| Formula | Space group | System | Theory | Remark | Result |
|---|---|---|---|---|---|
| K3SbSeS3 | R3c | - | r2SCAN+rVV10 | - | mean on site force constant (K) 33 N/m; mean on site force constant (Sb) 292 N/m; mean on site force constant (Se) 89 N/m; mean on site force constant (S) 102 N/m |
| tetragonal YBi2O4Br | P4/mmm, No. 123 | calculated at 600 K | DFT (r2SCAN) | - | lattice thermal conductivity (a) 4.8 W/(m K); lattice thermal conductivity (b) 4.8 W/(m K); lattice thermal conductivity (c) 0.85 W/(m K) |
| trigonal CdPtCl6 | P-31c, No. 163 | - | r2SCAN+rVV10 | - | nearest neighbours (Pt–Cl) 2.33 Å; nearest neighbours (Cd–Cl) 2.62 Å |
| tetragonal Ag2CdO4 | I41/a, No. 88 | calculated at 600 K | DFT (r2SCAN) | - | cubic forces at classical thermal displacements percent of harmonic 22; four phonon percent of heat carrying phonons scattering 16; tunnelling percent of conductivity 14 |
| monoclinic Zn3Se2S | Cc, No. 9 | calculated at 300 K | DFT (r2SCAN) | - | frequency below which heat is carried (50%) 38 cm-1; frequency below which heat is carried (90%) 83 cm-1 |
| BiZnO3 | R3 | holes | r2SCAN + spin-orbit coupling | The undoped crystal's own electrons and holes change the coefficient by 10 μV/K or more up to 10¹⁸ per cm³ at 600 K and up to 10¹⁹ at 900 K, and the second set's often at heavier doping and lower temperature too. Those values, of which some even have their sign reversed, hang on the gap, and on giving electrons and holes the same relaxation time. r2SCAN usually makes a gap too narrow. HSE06 gives these bands a gap of 1.46 eV | Seebeck coefficient at 900 K (doping 1e+18 per cm³) -145 μV/K; Seebeck coefficient at 900 K (doping 1e+19 per cm³) 354 μV/K; Seebeck coefficient at 900 K (doping 1e+20 per cm³) 403 μV/K; Seebeck coefficient at 900 K (doping 1e+21 per cm³) 207 μV/K |
| cubic TiMnPtAl | F-43m, No. 216 | - | DFT (r2SCAN) | - | static dielectric constant 44.8 |
| MgGeP2 | P-4m2 | - | DFT (r2SCAN) | - | rms displacement along one axis at 0 K (Mg) 0.059 Å; rms displacement along one axis at 0 K (Ge) 0.042 Å; rms displacement along one axis at 0 K (P) 0.051 Å |
| γ-PdCl2 | P21/c | - | r2SCAN+rVV10 | - | rms displacement along one axis at 0 K (Pd) 0.041 Å; rms displacement along one axis at 0 K (Cl) 0.057 Å |
| monoclinic samarium niobate | - | - | DFT (r2SCAN) | - | rms displacement along one axis at 298 K (Sm) 0.066 Å; rms displacement along one axis at 298 K (Nb) 0.066 Å; rms displacement along one axis at 298 K (O) 0.086 Å |
| CsTbCdTe3 | Cmcm | - | r2SCAN and r2SCAN+rVV10 | - | highest polar longitudinal frequency 173 cm-1 |
| rhombohedral CeMo6S8 | R-3, No. 148 | calculated at 600 K | DFT (r2SCAN) | - | median free path (heat carriers) 17 nm; median speed (heat carriers) 2.7 km/s; median lifetime (heat carriers) 6.3 ps |
| hexagonal Sr5Ir3O12 | P-62m, No. 189 | - | DFT (r2SCAN) | - | mean phonon frequency (Sr) 149 cm-1; mean phonon frequency (Ir) 181 cm-1; mean phonon frequency (O) 424 cm-1 |
| tetragonal Ca2ZnBiN | P4/mmm, No. 123 | - | DFT (r2SCAN) | - | rms displacement along one axis at 0 K (Ca) 0.050 Å; rms displacement along one axis at 0 K (Zn) 0.053 Å; rms displacement along one axis at 0 K (Bi) 0.034 Å; rms displacement along one axis at 0 K (N) 0.062 Å |
| monoclinic LaGaTe2 | P21/m, No. 11 | - | r2SCAN+rVV10 | - | nearest neighbours (Ga–Te) 2.70 Å; nearest neighbours (La–Ga) 3.27 Å |
| orthorhombic Ba4RhSbO8 | Cmmm, No. 65 | - | DFT (r2SCAN) | without LO-TO splitting | highest zone-center phonon 740 cm-1 |